First-principles data

## Ga interstitial in a-Ni50Ta50, relaxed from the largest voids, mean over sites
RPBE on r2SCAN geometries results
remark: not checked against measurements; a learned potential made the glass
incorporation energy with respect to bulk Ga: 0.11 eV

## interstitial H in amorphous InGaZnO4 (cooled at 270 K/ps), 168-atom sample no. 8
r2SCAN + transition-state theory results
remark: a learned potential made the glass; not checked against measurements
proton/deuteron diffusivity ratio (100 °C): 1.8

## bare Cu(111) plus 9.1 Cl/nm², one impact of a neutral 15 eV Ar atom, incident along the normal, aimed at a point 0.1 Å from the highest Cu atom, on a line that passes 1.83 Å from Cl 1.6 Å above the top and 1.97 Å from Cl 1.6 Å above the top, slab at 0 K, at the moment of the greatest force on the projectile
PBEsol on r2SCAN geometries results
remark: not checked against measurements; one trajectory, not a mean
potential energy change ΔE_pot from the resting slab and far-off projectile: 6.40 eV

## amorphous indium zinc oxide with an atomic In:Zn ratio of 1:1, In atom (bonded to 6 O; 3.89 Å from the defect) at an O vacancy with one H 2.0 Å away (charge -1; as H on metal; the missing O was bonded to 1 In and 3 Zn; the metals nearest to the vacant site are In at 1.6 Å, Zn at 1.9 Å, Zn at 2.1 Å, Zn at 2.6 Å and Zn at 3.3 Å)
r²SCAN results
remark: not checked against measurements; a learned potential made the glass; it may ionize in a larger cell; metals trap two of the electrons, and in HSE06 such forms are almost never as stable as charge +1; without the cell's charged background, about 0.2 eV higher per unit of positive charge; with the core hole its sign may differ
initial-state indium 1s core-electron binding energy minus its mean value in the film without defects: -0.47 eV
initial-state contribution to the In 1s binding energy shift, referenced to the same atom with no defect present: -0.09 eV

## fluorinated wurtzite ZnO(0001), with 5.6 bridging F per nm², etch step *ZnF + *O + HF(g) + H2O(g) → *ZnF-F + *O-H + H2O(g), where F is shared with Zn and Zn (HF splitting its H-F bond over ZnF and O, with H2O as the proton's relay), at a site with one O that starts bonded to Zn at 1.94, Zn at 2.01, Zn at 2.04 and Zn at 2.05 Å, 1.08 nm² cell
rev-vdW-DF2//r2SCAN+rVV10 results
remark: not checked against measurements; the polar slab has an unscreened field
simultaneous adsorption energy of both reactant molecules (below zero when bound): -1.94 eV
energy of reaction for infinitely separated reactants and products: -0.68 eV
energy of reaction from infinitely separated reactants to surface-bound products prior to desorption: -1.47 eV
E_des of the gaseous product: 0.79 eV

## wurtzite aluminum nitride (#186), Co interstitial, charge -1, no free-carrier scattering, 1e20 defects/cm³, averaged over directions
HSE06 (partly with r2SCAN force constants) + T-matrix and Boltzmann transport results
remark: the same calculation in r2SCAN missed its lab check on dopants that give free carriers; the defect's scattering is probably a little low; from a small supercell, whose images affect the defect strongly
relative decrease in lattice thermal conductivity κL at 300 K: 59 %
thermal resistivity increment ΔW (300 K): 4.3 m K/kW

## monoclinic zirconia (#14), Cl on the O site paired with Ga on the Zr site, charge +1, spin 1/2, on the O site with 3 Zr at a mean 2.09 Å, about C1 symmetry
PBEsol on HSE06 geometries results
remark: this charge is never the stable one
total spin-up minus spin-down population of the Cl atoms: 0.02 electrons
total spin-up minus spin-down population of the Ga atoms: 0.00 electrons
total spin-up minus spin-down population of the O atoms: 1.00 electrons
total spin-up minus spin-down population of the Zr atoms: -0.02 electrons

## sinoite (disilicon dinitride oxide), vanadium on the Si site, charge -1, spin 1, about C1 symmetry, nucleus: Si with 1 O at 1.63 Å and 3 N at 1.68 to 1.74 Å, 3.06 Å from the atom with the most spin
r2SCAN on HSE06 geometries results
remark: the isotropic part lacks core polarization
²⁹Si isotropic hf coupling (Axx + Ayy + Azz)/3: -16.8 MHz
²⁹Si anisotropic hyperfine parameter b (with A∥ = a + 2b): -1.00 MHz

## SiO2 on strained Si0.75Ge0.25(001), lattice-matched in-plane to Si, Si dangling bond (backed by two Si and one Ge, a model of the Pb1 centre) near the interface, 1.0 Å into the Si0.75Ge0.25 from interface 1, total charge 0, reaction: Si-H → bare Si + H on a nearby anion
HSE06 + transition-state theory with a kT/h prefactor results
remark: one path at one site in one model; this method missed its lab check
log10 kf (kf in s⁻¹, ZPE-corrected) at 125 °C: -21.9
log10 kf (kf in s⁻¹, ZPE-corrected) at 400 °C: -7.4
log10(k_reverse [s⁻¹]) at 125 °C, incl. ZPE: 9.9
log10(k_reverse [s⁻¹]) at 400 °C, incl. ZPE: 11.3

## an O vacancy holding one H in amorphous In-Ga-Mg oxide (In:Ga:Mg = 1:1:1)
HSE06 (relaxed in HSE06) results
remark: a learned potential made the glass; not checked against measurements; leaves out levels buried in the valence band; some of its traps are shallow in r2SCAN, and may ionise in a larger cell
σ of the occupied KS defect level over sites, charge -1: 0.24 eV

## low-cristobalite SiO2 (101) facet terminated by single silanols at 4.9/nm², surface O atom (bonded to Si, and to Si of the adsorbate; level with the adsorbate-free surface's top heavy atom) beside the adsorbed product of the step O-SiH2(NHtBu)* + O3 → O-SiH(NHtBu)(OOOH)* (earlier: SiH2(NHtBu)2 binds at O-H and loses NHtBu as tBuNH2), coverage 0.61 per nm²
r2SCAN+rVV10 results
remark: the product may have lower forms
interatomic distance between bonded O and Si atoms: 1.61 Å
substrate–adsorbate bond distance d(O–Si): 1.61 Å

## the reaction Ni(CH2CHCH2)(Cp)* → Ni(CH2CHCH)(Cp)* + H* on Ni-terminated δ-Ni2Si(100) (axes b < a < c) precovered with 13.4 Si per nm², 1.05 nm² cell
harmonic transition-state theory on RPBE//rev-vdW-DF2 results
remark: the surface itself rearranges; may be too fast, as any rise to the separated fragments isn't counted
decadic logarithm of the forward rate coefficient in s⁻¹ at 200 °C: -1.9
decadic logarithm of the forward rate coefficient in s⁻¹ at 300 °C: 0.8
decadic logarithm of the forward rate coefficient in s⁻¹ at 400 °C: 2.7
log10 of the reaction probability per incident gas molecule at 300 °C: -9.6

## CaMgSi2O6 (amorphous), reaction Si-O + NH3 → Si-NH2 + H-O of one molecule with one Si-O bond, at one 1.62 Å bond picked for a low transition state, with the attacked Si bonded to 4 O, and the leaving O to 1 Si, 2 Mg and 1 Ca at angles of 77°, 96° and 147° to the bond
r2SCAN on r2SCAN+rVV10 geometries results
remark: not checked against measurements; a learned potential made the glass; other bonds change too; the search is unsure in glasses with a metal
ΔE(free molecule + empty glass → pre-reaction complex): -0.20 eV

## surface reaction Co(acac)(a) → Co(a) + acac(a) over Co/Si-terminated CoSi2(110), acac: acetylacetonate
RPBE//rev-vdW-DF2 results
remark: the barrier may be too low, as DFT didn't follow the whole path
activation barrier relative to the adsorbed reactant: 0.62 eV

## surface reaction HCOOH(ads) → CHOH(ads) + O(ads) on Mo(110) precovered with 2.3 ethylcyclopentadienyl groups per nm², 1.75 nm² cell
harmonic transition-state theory on optB88-vdW//rev-vdW-DF2 results
remark: the same calculation in rev-vdW-DF2 missed its lab check on clean surfaces' barriers
decadic logarithm of the forward rate coefficient in s⁻¹ at 200 °C: 6.9
decadic logarithm of the forward rate coefficient in s⁻¹ at 300 °C: 7.9
decadic logarithm of the forward rate coefficient in s⁻¹ at 400 °C: 8.7
base-10 logarithm of the per-site reverse rate constant in s⁻¹ at 300 °C and unit coverages: -2.2

## bare monoclinic WO3(001), reaction WF6 → WF5* + F* (dissociative adsorption), 1.08 nm² cell
transition-state theory on rev-vdW-DF2//r2SCAN+rVV10 results
remark: r2SCAN+rVV10 missed its lab check on barriers
base-10 logarithm of the per-site rate (s⁻¹, per free site) of barrier crossing from the gas at 1 Torr and 100 °C: -2.4
base-10 logarithm of the per-site rate (s⁻¹, per free site) of barrier crossing from the gas at 1 Torr and 200 °C: -1.9
base-10 logarithm of the per-site rate (s⁻¹, per free site) of barrier crossing from the gas at 1 Torr and 300 °C: -1.5
base-10 logarithm of the per-site rate (s⁻¹, per free site) of barrier crossing from the gas at 1 Torr and 400 °C: -1.3
log10(k/s⁻¹) from the adsorbed state at 100 °C: 3.5
log10(k/s⁻¹) from the adsorbed state at 200 °C: 5.1

## H-covered Si(110) surface, apart from the reacting sites, reaction AsH2C(CH3)3(g) → AsHC(CH3)3* + H* (dissociative adsorption) at two top atoms that face each other across a trough (bare Si and bare Si), 1.25 nm² cell
rev-vdW-DF2//r2SCAN+rVV10 results
remark: not checked against measurements; that state lies past the path's highest saddle
reactant adsorption energy (negative if bound): -1.17 eV

## Ge(111), with one H on each top Ge atom, after replacing 2.4 H per nm² by F, 1.25 nm² cell
r2SCAN+rVV10 results
q_F from Bader charge analysis, averaged over added F with 1 Ge in the first coordination shell: -0.72 e
mean F-Ge bond length for added F bonded to 1 Ge: 1.762 Å

## the gas-phase reaction [Sr(Me-amd)2]2 → 2 Sr(Me-amd)2, Me-amd: N,N'-dimethylacetamidinato
a collision-limit estimate on PBE0-D3(BJ) results
remark: not checked against measurements
maximum possible log10 k∞ at 200 °C, k∞ in s⁻¹: -1.9
maximum possible log10 k∞ at 300 °C, k∞ in s⁻¹: 1.7
maximum possible log10 k∞ at 400 °C, k∞ in s⁻¹: 4.2

## SiH3Cl adsorbed on Ni/Si-terminated NiSi(111) precovered with 1.9 (EtCp) per nm², 1.54 nm² cell
rev-vdW-DF2 results
remark: an adsorbed state may be short-lived
minimum bond length from adsorbed-species silicon to surface nickel: 2.35 Å
shortest silicon-silicon bond from adsorbate to surface: 2.67 Å
minimum bond length from adsorbed-species hydrogen to surface nickel: 1.52 Å
longest intra-adsorbate Si-H bond length: 1.81 Å
Si–Cl bond length in the adsorbate: 2.16 Å

## CH3O* dissociation to HCHO* + H* on the RuAl(110) surface exposing both Al and Ru
rev-vdW-DF2 results
remark: not checked against measurements
ΔE_rxn (species adsorbed separately): -0.19 eV

## Y2O3 (amorphous), reaction Y-O + H2 → Y-H + H-O of one molecule with one Y-O bond, mean over 2 typical bonds
r2SCAN on r2SCAN+rVV10 geometries results
remark: the same calculation in r2SCAN+rVV10 missed its lab check on reaction energies; a learned potential made the glass; the search is unsure in glasses with a metal; many such bonds gave no path; at some sites the attacked bond doesn't fully break
ΔE_rxn (vs. free molecule + empty glass, negative = favourable): 1.04 eV

## elementary step CHCHCCHCHCO* + * → CHCHCCHCH* + CO* on Rh(100)
RPBE//rev-vdW-DF2 results
remark: not checked against measurements
ΔE_rxn (species adsorbed separately): -0.83 eV

## amorphous indium gallium oxide with an atomic In:Ga ratio of 1:2, Ga atom (bonded to 5 O; 2.69 Å from the defect) at an O vacancy (charge +2; the missing O was bonded to 2 Ga; nearest metals Ga at 2.2 Å, Ga at 2.7 Å, Ga at 2.9 Å, In at 3.4 Å and In at 3.5 Å)
r²SCAN results
remark: such values missed their lab check; a learned potential made the glass
⁷¹Ga NMR quadrupolar coupling parameter C_Q: 19.5 MHz
η (EFG): 0.32

## clean Si(001)-(2×1) surface with As as the topmost atomic layer, reaction N (adatom) + As (top layer) → N (top layer) + As (adatom) (incorporation of an adatom), 2.36 nm² cell
rev-vdW-DF2//r2SCAN+rVV10 results
remark: not checked against measurements
energy of incorporation, negative when favorable: -1.10 eV

## niobium disilicide (#180), Ni dissolved, rich limits set by the pure elements or spontaneous vacancies, ignoring other compounds
PBEsol on r2SCAN geometries results
remark: the same calculation in r2SCAN missed its lab check
equilibrium activation energy for diffusion by the Si vacancy mechanism, relative to its most stable site (Nb-rich limit): 2.63 eV
Q (V_Si mechanism, equilibrium, Si-rich, from the most stable site): 4.35 eV

## hydroxyl-covered monoclinic HfO2(-111) with OH densities of 2.3 nm⁻² (terminal) and 2.3 nm⁻² (bridging), surface O atom (bonded to H and Hf, and to Sn of the adsorbate; 0.1 Å above the adsorbate-free surface's top heavy atom) beside intact adsorbed Sn(NMe2)4, coverage 0.76 per nm²
PBEsol ΔSCF on r2SCAN+rVV10 geometries results
remark: its lab check passed, but had no case like this; at best metastable, as a reacted form is lower
O 1s core-level binding energy (CLBE, from the surface's pre-adsorption vacuum level, aligned to one measured peak): 536.54 eV
O 1s binding energy shift relative to the substrate peak: 1.20 eV

## O-covered buckled-dimer Si0.5Ge0.5(100)-p(2×2) (1.6 O per nm², starting from the bare surface), reaction H2O(g) → O(surface) + H2(g), 1.23 nm² cell
rev-vdW-DF2//r2SCAN+rVV10 results
remark: r2SCAN+rVV10 missed its lab check on metals; a rebuilt layer, which a real surface needn't reach; one random arrangement of the alloy
mean energy change of the reaction on going from zero to this coverage: -1.27 eV

## titanium diboride (#191), Sn interstitial
r²SCAN results
remark: not checked against measurements; may not be converged with the cell's size; it pushes an atom of B off its site
E_sol(Sn) vs. bulk Sn: 14.12 eV

## A1 (fcc) Ir as an ideal crystal, pulled normal to (331) at 0 K with the lateral lattice held and no shear, in its smallest cell, which allows no slip, tension positive
RPBE results
σnn(ε = 0%): 0.1 GPa
σnn(ε = 3%): 16.7 GPa
σnn(ε = 6%): 28.3 GPa
σnn(ε = 9%): 35.7 GPa
σnn(ε = 12%): 39.8 GPa
σnn(ε = 15%): 41.6 GPa

## gaseous BMe2(NC4H8), name: dimethyl(pyrrolidino)borane
G0W0@ωB97X-D3(BJ)//ωB97X-D3(BJ) results
BE of occupied level 7 (levels counted from the highest, degeneracies grouped): 13.3 eV
BE of occupied level 8 (levels counted from the highest, degeneracies grouped): 13.6 eV
BE of occupied level 9 (levels counted from the highest, degeneracies grouped): 14.0 eV
BE of occupied level 10 (levels counted from the highest, degeneracies grouped): 14.4 eV
BE of occupied level 11 (levels counted from the highest, degeneracies grouped): 14.8 eV
BE of occupied level 12 (levels counted from the highest, degeneracies grouped): 16.7 eV

## cubic boron arsenide (#216), Mn diffusing interstitially, path: the lowest for long-range travel, charge 0
PBEsol results
remark: not checked against measurements
lowest principal component of the activation elastic dipole tensor, transition state minus the orientation average of the ground state (positive if the crystal expands): -1.5 eV
middle principal value of the elastic dipole difference between the transition state and the orientational average of the ground state, positive for expansion: 5.2 eV
ΔP_max, largest principal elastic dipole of the transition state after subtracting the orientation-averaged ground-state dipole (positive for dilatation of the crystal): 10.8 eV